Calculated properties

monoclinic ZrO2 [P21/c], Nb on Zr's site next to Y on Zr's site, charge 0, atom: Y with 7 O at 2.16 to 2.33 Å, part of the defect by PBEsol ΔSCF on r2SCAN geometries (remark: such values missed their lab check, which had only other elements) → core-level Y 3d binding-energy shift (relative to Y on Zr's site at charge -1) 0.27 eV
a bilayer of BiTeI (Te-Bi-I from the bottom) in AbC BaC stacking, sites lettered from the bottom, anions in capitals by LDA (remark: not checked against measurements) → valence band maximum relative to the vacuum above -5.926 eV, conduction band minimum relative to the vacuum above -4.754 eV
hydrogenated amorphous silicon-carbon alloy (a-SiC:H) with 42 at.% H (model composition Si40C44H60), reaction Si-H + CH3OH → Si-OCH3 + H2 of one molecule with one Si-H bond, one site selected as typical, initial bond length 1.49 Å, attacked Si linked to 1 H and 3 C, leaving-group H to 1 Si by transition-state theory on r2SCAN+rVV10 (remark: not checked against measurements; the glass is a bond-switching model; no tunnelling or back reaction) → log10 of the prefactor in s⁻¹ (including the zero-point term, 900 °C) 13.0
wet-etch step in which H3PO4 in water breaks the Ta-O bond of the Ta2O5 cluster model TaO(OH)2-OTaO(OH)2, 2 additional explicit waters, etchant concentration 1 mol/L, via initial coordination of the entering group to the metal by ωB97M-V/SMD//B3LYP-D4 (remark: this method missed its lab check; a lower path may exist; the metal has fewer neighbors than in many solids, so may react far more easily than its film; the metal may hold too few waters; ωB97M-V's barriers on metals are below measured ones; forms with a further bridge, which can be much lower, were left out) → Gibbs energy barrier at 25 °C (largest rise from the reactants or any minimum reached first) 69.4 kJ/mol, log10 of the Eyring rate per bond in s⁻¹ (25 °C, 1 mol/L of etchant) 0.6
AlN [P6_3mc], Sc replacing Al at a mixed edge–screw threading dislocation with an a+c Burgers vector, b = 1/3⟨11-23⟩, line direction [0001], slip plane (1-100), lowest-energy core found, one defect every 10.0 Å along the line by r²SCAN (remark: this method missed its lab check in Si; may not be converged with the cell's size) → binding energy to the dislocation (positive if they attract, charge 0) 1.49 eV
HfZrO4 [Pc], C on O's site, on the O site with 2 Hf + 2 Zr neighbours at a mean 2.19 Å, net spin 1 μB at charge -1 and 0 μB at charge -2 by HISS (remark: one charge is never the lowest (negative U); the host also self-traps holes; such barriers missed their lab check, and real ones can be far lower) → Marcus capture barrier (hole capture at charge -2) 1.44 eV
amorphous In-Ga-Zn oxide (In:Ga:Zn = 1:1:4), Zn atom (neighbours O at 1.96, 1.97 and 2.04 Å; H at 1.59 Å; nearest metal Zn at 3.02 Å; 1.59 Å from the defect) at interstitial H (charge -1; as H on metal; nearest metals Zn at 1.6 Å, Ga at 2.2 Å, Ga at 2.6 Å, Ga at 3.0 Å and Zn at 3.1 Å) by LAK on r2SCAN geometries (remark: such values missed their lab check; a learned potential made the glass; usually not the lowest form at this charge; includes a lasting rearrangement of the glass) → quadrupole coupling C_Q of ⁶⁷Zn -20.1 MHz, field-gradient asymmetry η 0.29
the reaction Ru(Me-amd)2(CO)2* + O* → Ru(Me-amd)2(CO)* + CO2* on Ru(0001) precovered with 5.0 O per nm², 1.59 nm² cell, Me-amd: N,N'-dimethylacetamidinate by harmonic transition-state theory on rev-vdW-DF2 (remark: this method missed its lab check on clean surfaces' barriers; the barrier may be far too high, as the path may not begin at the reactant's lowest pose; a lower path, on which other bonds change too, may exist; the barrier may be too low, as DFT didn't follow the whole path; DFT didn't follow the whole path; may be too fast, as any rise to the separated fragments isn't counted) → log10 of the forward rate constant in s⁻¹ (200 °C, per site at unit coverages) -13.6, log10 of the forward rate constant in s⁻¹ (300 °C, per site at unit coverages) -8.6, log10 of the forward rate constant in s⁻¹ (400 °C, per site at unit coverages) -5.1
amorphous Ga-Zn-O with Ga:Zn = 1:2, Ga atom (neighbours O at 1.83, 1.85, 1.86 and 2.01 Å; nearest metal Zn at 3.15 Å; 3.86 Å from the defect) at an O vacancy (charge +2; the missing O was bonded to 1 Ga and 2 Zn; nearest metals Ga at 1.9 Å, Zn at 2.6 Å, Zn at 3.0 Å, Ga at 3.0 Å and Zn at 3.6 Å) by LAK on r2SCAN geometries (remark: such values missed their lab check; a learned potential made the glass) → quadrupole coupling C_Q of ⁷¹Ga 25.1 MHz, field-gradient asymmetry η 0.31
amorphous In-Zn oxide (In:Zn = 1:1), O atom (bonded to 2 In and 1 Zn; 3.37 Å from the defect) at an O vacancy with one H 4.6 Å away (charge -1; as H on metal; the missing O was bonded to 3 In and 1 Zn; the metals nearest to the vacant site are In at 1.7 Å, In at 2.3 Å, In at 2.5 Å, In at 2.5 Å and Zn at 3.5 Å) by HSE06 on r2SCAN geometries (remark: such values missed their lab check; a learned potential made the glass; it may ionize in a larger cell; metals trap two of the electrons, and in HSE06 such forms are almost never as stable as charge +1) → quadrupole coupling C_Q of ¹⁷O 4.19 MHz
MgSe2Zn [P-4m2], Ca_Zn defect, ordered alloy, chemical potentials referenced to the elemental phases by HSE06 (remark: not checked against measurements) → formation energy with Fermi level in mid gap -1.63 eV, most stable charge with Fermi level in mid gap 0.00 e, formation energy with Fermi level at valence band top (charge 0) -1.63 eV
OH-terminated amorphous SiO2 (4.1 OH/nm²), reaction O-H* + O-TiBr3* → (O)2TiBr2* + HBr (later ligand exchange; following O-H* + TiBr4 → O-TiBr3* + HBr; the grafted Ti is bonded to one O and one OH of the surface), 1.45 nm² simulation cell by transition-state theory on RPBE//r2SCAN+rVV10 (remark: r2SCAN+rVV10 missed its lab check on barriers; one patch of a glass that a learned potential made) → log10 of the rate constant of crossing the barrier in s⁻¹ (100 °C) 6.2, log10 of the rate constant of crossing the barrier in s⁻¹ (200 °C) 7.4, log10 of the rate constant of crossing the barrier in s⁻¹ (300 °C) 8.2, log10 of the rate constant of crossing the barrier in s⁻¹ (400 °C) 8.8
reaction Co(CH3C(O)CHC(CH2)O)(acac)* → Co(acac)* + CH3C(O)CHC(CH2)O* on Si-terminated CoSi2(111), acac: acetylacetonate by rev-vdW-DF2 (remark: this method missed its lab check; the saddle has no imaginary mode on a rigid slab; the barrier may be too low, as DFT didn't follow the whole path) → activation barrier from the adsorbed reactant 0.05 eV
Pt on Si's site near the interface of pseudomorphic Si0.75Ge0.25 on Si(001), 1.9 Å on the Si side of interface 1, site bonded to 4 Si atoms by r²SCAN (remark: one site in one model; shallow levels aren't counted) → stable charge with the Fermi level at the VBM of Si0.75Ge0.25 0.00 e, stable charge with the Fermi level at the CBM of Si0.75Ge0.25 -1 e
F-doped 2H-MoSe2 (P63/mmc, 6.25% of Se sites substituted, 2.0×10²¹ cm⁻³), bulk layered, fixed cell of the undoped crystal (r2SCAN+rVV10), periodic neutral dopants, mirror-only m site, SOC excluded by LAK on r2SCAN+rVV10 geometries (remark: not checked against measurements; another form is close in energy, and other methods may prefer it) → shift of the valence band edge on doping (aligned at the host's cores) -0.039 eV, spectral weight kept by the valence band edge 94 %, share of the valence band edge on F 0.6 %, spin splitting of the valence band edge (minority minus majority) 0.052 eV, shift of the conduction band edge on doping (aligned at the host's cores) 0.006 eV, spectral weight kept by the conduction band edge 60 %
vacancy on the Ga site near the interface of Al2O3 and In0.5Ga0.5As (110), depth 1.0 Å into In0.5Ga0.5As from interface 1 (top In0.5Ga0.5As(110)/Al2O3 interface), bonded to 3 As and 1 O by HSE06 (remark: one site in one model; the defect moves or rebonds away from this site; includes a wider rearrangement of the stack; not converged with the cell's size; this method missed its lab check) → transition level above valence band of In0.5Ga0.5As (+1/-1) 0.27 eV, transition level below conduction band of In0.5Ga0.5As (+1/-1) 0.25 eV, transition level above valence band of amorphous Al2O3 (+1/-1) 4.36 eV, transition level below conduction band of amorphous Al2O3 (+1/-1) 1.07 eV
CdTe, Ru_Cd defect, spin state with total moment 0 μB for defect charge +2 and 1 μB for defect charge +1 by HSE06 (remark: from an extrapolated curve; such barriers missed their lab check, and real ones can be far lower) → classical capture barrier from the configuration-coordinate curves (electron capture at charge +2) 1.04 eV
Hf atom inserted into amorphous Ta39Al14N47, atom relaxed after insertion at the largest voids, unweighted mean over sites by RPBE on r2SCAN geometries (remark: the same calculation in r2SCAN missed its lab check; a learned potential made the glass; single hops understate the barrier to diffusion) → barrier of the easiest single hop 2.00 eV, solution energy at the easiest hop's saddle (against bulk Hf) 2.18 eV
Ga vacancy near the interface of SiO2 on polar GaN, 5.9 Å into GaN from interface 1, Ga-polarity (0001) face of GaN touching SiO2, 4 bonds to N by r²SCAN (remark: one site in one model; the defect moves or rebonds away from this site; a broken-symmetry spin state; the same calculation in HSE06 missed its lab check) → effective correlation energy U (charge +1) 0.05 eV
Rh [Fm-3m], free-standing (100) nanofilm (thickness 1.14 nm), slab of 6 atomic layers, ordered Cl adlayer (6.9 atoms/nm²) on the top surface, 300 K, transport along [011] by RPBE on rescaled r2SCAN geometries (remark: not checked against measurements; functionals differ widely on its moments) → ballistic conductance per width 19.5 G₀/nm, ballistic conductance per cross-sectional area 1.31 ×10¹⁵ S/m², ratio to the bulk's ballistic conductance per area 0.579, ratio to the bulk's conductivity (at the same constant relaxation time) 0.380, ratio to the clean film's ballistic conductance (along the same crystal direction) 0.727
BAs (F-43m) with Be on 6.25% of the B sites (2.3×10²¹ cm⁻³), periodic array of neutral dopants, at the undoped r2SCAN lattice by r²SCAN (remark: not checked against measurements) → mean linear lattice strain if the cell were freed 0.407 %, linear lattice strain per dopant density 1.78 Å³, calculated change in the band gap from the dopants' lattice strain alone 0.013 eV
amorphous Ga-Zn-O with Ga:Zn = 5:1, Ga atom (bonded to 5 O; 3.15 Å from the defect) at interstitial H (charge -1; as a hydroxyl; nearest metals Ga at 2.3 Å, Ga at 2.3 Å, Zn at 3.0 Å, Ga at 3.0 Å and Ga at 3.1 Å) by r²SCAN (remark: such values missed their lab check; a learned potential made the glass; the structure isn't a minimum in HSE06; metals trap two of the electrons) → quadrupole coupling C_Q of ⁷¹Ga -6.5 MHz, field-gradient asymmetry η 0.82
hafnon (HfO4Si), Y_Hf-Si_Hf associate, charge -1, Cs symmetry, local vibrational mode: the only one, mostly of atoms other than the defect's Si, in a phonon gap by RPBE at r2SCAN's lattice (remark: its lab check passed, but had no case like this) → harmonic wavenumber (96-site cell, one k-point) 708 cm-1
bare (111)-oriented iridium surface, ordered monolayer of the alcohol C12H26O (R-OH → RO* + ½ H2, R = dodecyl), Γ = 5.24 molecules nm⁻², 1/cell by rev-vdW-DF2 (remark: this kind of calculation missed its lab check; such tilts were far too large) → tilt of the tails from the surface normal 4 degrees